Calculated properties

r²SCAN predicts that Ba2CeOsO6 [Fm-3m] has an enthalpy of formation of -2.73 eV/atom.